Calculated properties

Zn7MgO8 in P3m1, (21-30) face, outermost layer Zn2O2, subsurface Zn2O2 and Zn2O2, from the bulk band edges by DFT-r2SCAN -> IP 6.29 eV
antiperovskite PbCa3O, (1 1 1) face, outermost layer half a plane of O, subsurface Ca3Pb, from the bulk band edges by DFT-HSE06 -> IP 3.56 eV
GaNiBi2O6 in R3, (0001) face, outermost layer Bi, subsurface 3 O, from the bulk band edges by DFT-r2SCAN -> IP 4.15 eV
CaSiP2O8 in C2/m, (1 1 2) face, outermost layer O, subsurface O and P, from the bulk band edges by DFT-r2SCAN -> IP 8.81 eV